Calculated properties

| Crystal | Symmetry | Theory | Result |
|---|---|---|---|
| tetragonal DyTiSi | P4/nmm | r²SCAN | free-carrier plasma frequency 2.45 eV; root-mean-square Fermi velocity 3.43 ×10⁵ m/s; electrical resistivity times electron MFP 29.4 ×10⁻¹⁶ Ω m²; minimum unscreened plasma frequency 0.47 eV; largest principal value of ωp 2.99 eV; product of resistivity and electron mean free path along the most favourable axis 20.1 ×10⁻¹⁶ Ω m² |
| Rb8Tl11 | R-3c | r²SCAN | 4p orbital population per Rb atom (occupied states) 6.0; occupied Rb 4p band centre relative to EF -13.35 eV; 6s orbital population per Tl atom (occupied states) 1.5; occupied Tl 6s band centre relative to EF -6.23 eV; 6p orbital population per Tl atom (occupied states) 1.9; occupied Tl 6p band centre relative to EF -2.29 eV |